Computed values

CoSb2O3Br2 in No. 2 by r2SCAN+rVV10 (remark: not the ground state) -> largest spin moment on one atom 2.569 μB
KNaSmTaO5 in No. 129 by DFT-r2SCAN -> largest spin moment on one atom 5.009 μB
BaCe2ZnS5 in No. 140 by MS-PBEl -> largest spin moment on one atom 0.917 μB
ReCl2Br2 in No. 71 by rVV10 -> largest spin moment on one atom 0.851 μB
NaAuS in No. 194, neutral V(S) defect, supercell size: 24 atoms by r2SCAN+D3(BJ) -> largest spin moment on one atom 0.000 μB
FrK2CrO4 in No. 121, (100) facet, 6.4 Å slab by DFT-HSE06 -> largest spin moment on one atom 0.824 μB
Eu2PBr in No. 166, (11-20) facet, 8.4 Å slab by DFT-HSE06 -> largest spin moment on one atom 6.935 μB
WMoVSe6 in No. 8, isolated sheet, layer number N = 1 by BEEF-vdW -> largest spin moment on one atom 0.747 μB
zinc-blende GaSb, Mn(Ga) defect, 1/16 substitution by PBEsol+SOC -> largest spin moment on one atom 3.848 μB, largest orbital moment on one atom, in size 0.041 μB
Cr4NiGaS8 in I-4m2 by DFT-HSE06 (remark: doubtful) -> largest spin moment on one atom 3.005 μB
MgV4O10 in Amm2 by HISS -> largest spin moment on one atom 0.783 μB
TiMnO4 in No. 14 by vdW-DF-C09 -> largest spin moment on one atom 2.528 μB
K4MnCl6 in No. 229 by DFT-r2SCAN -> largest spin moment on one atom 4.574 μB
KSmPdO3 in No. 12, (100) facet, 6.3 Å slab by DFT-HSE06 -> largest spin moment on one atom 4.928 μB
Rb2CoS2 in Ibam by DFT-r2SCAN (remark: not the ground state) -> largest spin moment on one atom 2.440 μB
Mo4GaSe8 in I-4m2 by r2SCAN+D3(BJ)-ATM -> largest spin moment on one atom 0.208 μB